compound & case & functional & remark & Ni 2p3/2 BE shift from the substrate signal [eV] \\
\hline
clean (010) face of orthorhombic NiSi (Pnma, shortest axis b) & surface Ni atom (bonded to 5 Si, and to Mo of the adsorbate; level with the adsorbate-free surface's top heavy atom) beside reacted Mo(CO)6 (split into C5MoO5 (on Ni and Si) and CO (on Ni)), θ = 0.89 nm⁻² & PBEsol ΔSCF on r2SCAN+rVV10 geometries & its lab check passed, but had no case like this; the thin slab distorts; the surface is metastable, as it has a lower form; other products may be lower & -0.90 \\